Crystal	System	Method	Remark	Result
methylated amorphous SiO2 (a model of SiOCH), with 2.8 Si-CH3 and 1.4 OH per nm²	reaction C5H9O2* + H2 → tBuCOOH + H* at a full inhibitor layer of pivalic acid (bound by tBuCOOH + OH* → C5H9O2* + H2O; 0.7 per nm²), 1.45 nm² cell	r2SCAN+rVV10	one patch of a glass that a learned potential made; the slab may have a lower form	dTS(H–O) of the bond formed in the reaction 1.34 Å; dTS(H–Si) of the bond formed in the reaction 1.73 Å; transition-state distance of the cleaved H-H bond 0.91 Å; O–Si separation at the saddle point for the bond that breaks 1.80 Å; lower bound on ν_imag of the transition state 707 cm-1; zero-point correction to the TS energy referenced to the separated reactants 0.15 eV
hydroxylated (001) surface of monoclinic HfO2, bearing 7.6 bridging OH groups per square nanometre	reaction O-H* + Ti(OiPr)4 → O-Ti(OiPr)3* + iPrOH (first ligand exchange), surface supercell of 1.06 nm²	r2SCAN+rVV10	crowded by its periodic images	d(H–O) at the TS (bond formed) 1.21 Å; d(Ti–O) at the TS (bond formed) 2.26 Å; R(O-H) in the transition-state geometry, bond broken 1.20 Å; R(Ti-O) in the transition-state geometry, bond broken 2.06 Å; lower bound on the magnitude of the imaginary frequency at the transition state 883 cm-1
a-Al2O3 slab with 7.2 surface OH per nm²	reaction Hacac → acac* + H* (by O-H scission; Hacac = acetylacetone (enol)), supercell area of 1.11 nm²	r2SCAN+rVV10	one patch of a glass that a learned potential made; the slab has a lower form	dTS(H–O) of the bond formed in the reaction 1.32 Å; dTS(O–Al) of the bond formed in the reaction 1.84 Å; O–H separation at the saddle point for the bond that breaks 1.18 Å; lower bound on ν_imag of the transition state 980 cm-1